{"compound": "C14 Mg2Tb", "method": "r2SCAN", "ε″ (interband, 3 eV)": 11, "ε″ (interband, 5 eV)": 5.5}
{"compound": "CuAl", "space_group": "P4/mmm", "method": "r2SCAN", "volume-specific absorption cross-section σ_abs/V of a small sphere in H₂O (400–700 nm) [μm²/μm³]": 8.3, "volume-specific absorption cross-section σ_abs/V of a small sphere in H₂O (700–1350 nm) [μm²/μm³]": 2.5}
{"compound": "In3AsO7", "space_group": "C2221", "method": "r2SCAN", "electron effective mass m_n* (density of states) [mₑ]": 0.21, "effective density of states for electrons at T = 300 K [per cm³]": 2.4e+18, "energy difference between the first and second conduction bands [eV]": 3.13, "hole effective mass m_h* [mₑ]": 1.5, "m_h* (DOS) [mₑ]": 1.9, "300 K effective density of valence-band states N_V [per cm³]": 6.3e+19}
{"compound": "Cd2Rb2Si2O7", "space_group": "P-31m", "method": "r2SCAN", "average atomic basin volume of rubidium from Bader analysis [Å3]": 20.3, "average atomic basin volume of cadmium from Bader analysis [Å3]": 14.0, "average atomic basin volume of silicon from Bader analysis [Å3]": 2.9, "average atomic basin volume of oxygen from Bader analysis [Å3]": 14.4}
{"compound": "BaAgPb2F8", "space_group": "P-1", "method": "r2SCAN", "magnetization M [μB per atom]": 0.0}
{"compound": "Lu4Sr3O9", "space_group": "R32", "method": "r2SCAN", "energy offset between the first and second valence bands [eV]": 0.06}
{"compound": "CuTlFr2Br6", "space_group": "Fm-3m", "method": "r2SCAN+rVV10", "ε_1 at 633 nm": 0.05, "imaginary dielectric function ε_2(633 nm)": 0.91}
{"compound": "Zr2CoNi6", "space_group": "C2/m", "method": "r2SCAN", "atomic volume [A^3/atom]": 13}
{"compound": "Au2YSi", "space_group": "Cmcm", "method": "r2SCAN", "ε_1 at 633 nm": 10, "imaginary dielectric function ε_2(633 nm)": 19}
{"compound": "AlGa2Ni3", "space_group": "P-3m1", "method": "r2SCAN", "ε_1 at 633 nm": 1.2, "imaginary dielectric function ε_2(633 nm)": 7.2}
{"compound": "Pt2PdNiO6", "space_group": "Cmmm", "method": "GW (G0W0@r2SCAN)", "theoretical direct band gap [eV]": 1.71, "theoretical band-gap energy (incl. SOC) [eV]": 1.60, "Z(VBM)": 0.72, "quasi-particle pole strength at the conduction band bottom": 0.68}
{"compound": "Sn2AuCa2", "space_group": "C2/m", "method": "r2SCAN", "mean interband ε″ (800–2500 nm)": 12}
{"compound": "CdCu2Cs2Br6", "space_group": "C2/m", "method": "HSE06", "theoretical VBM–CBM gap [eV]": 1.8}
{"compound": "AuSr2Ge", "space_group": "P21/m", "method": "r2SCAN", "mean Bader effective charge Q_B of Sr [e]": 1.35, "mean Bader effective charge Q_B of Au [e]": -1.39, "mean Bader effective charge Q_B of Ge [e]": -1.31}
{"compound": "Pd9Ti2Sb", "space_group": "P4/mmm", "method": "r2SCAN", "volume-specific absorption cross-section σ_abs/V of a small sphere in H₂O (400–700 nm) [μm²/μm³]": 9.4, "volume-specific absorption cross-section σ_abs/V of a small sphere in H₂O (700–1350 nm) [μm²/μm³]": 2.8}
{"compound": "NpCu2Na2S4", "space_group": "C2/m", "method": "HSE06", "theoretical direct band gap [eV]": 1.62}